Calculated properties

Formula, Space group, Case, Method, Remark, Result
Al3 As1 P2, P1, "Se_As center (site 1 of 2), substitution level 1/4", GGA-PBE, -, lattice parameter along the a axis 3.939 angstrom; b lattice parameter 6.860 angstrom; c 10.41 angstrom; avg. dopant–NN distance (4 neighbors) 2.547 angstrom; volume change per atom -0.384 %
GaPO4 (gallium phosphate), I-4, "(100) facet, 10.0 Å slab", GGA-PBE, -, ⟨dNN⟩ 1.595 angstrom; extent of the slab's atomic coordinates along the surface normal 9.346 angstrom; closest atom–atom distance 1.465 angstrom
PdZn, R-3m, "(11-20) surface, 4.2 Å film", DFT-LDA, -, workfunction 4.75 eV
Sn2GeSeTe2, P3m1, "(11-20) surface, 6.4 Å film", HSE06@PBE, -, ionization potential 4.63 eV
MnSb2F12, -, "Sn substituting for Sb in a sheet, 16.7% Sn", GGA-PBEsol, doubtful, EA 8.26 eV
Ta3N5 (tantalum(V) nitride), -, "(001) slab, around 10 angstroms thick, outermost tantalum swapped out for antimony", r²SCAN, -, calculated lowest direct band-gap energy E_dir 0.864 eV
Hf5N5SO, Cm, -, SCAN, doubtful: it includes the strain energy of another functional's geometry, alloy formation enthalpy from the C2/m parent compounds Hf5N5O2 and Hf5N5S2 45.02 meV per atom
Ge1 Si1 W1 (110) surface, I4mm, 4.6 Å slab, rev-vdW-DF2, doubtful: it includes the strain energy of another functional's geometry, surface formation energy 2.07 J m⁻²
Br2 In1 P2 V1, P-6m2, -, PBE+D3(BJ), -, density of states within about 0.4 eV of the Fermi energy 0.566 states/eV per atom
Ge5 Si1 Sn2, R3m, "neutral Ge_Sn center (next to 1 Ge and 3 Sn), 32 atoms per supercell", SCAN, -, density of states within about 0.4 eV of the Fermi energy 0.111 states/eV per atom
As1 Ga1 In1 P1 (11-20) surface, R3m, 6.2 Å slab, PET-OMat-S (machine-learned potential), -, surface formation energy 0.59 J m⁻²
Ga1 In1 O2, -, "Cd_In center in a sheet, 25% Cd substitution", HSE, -, calculated electronic gap between occupied and empty levels 0.000 eV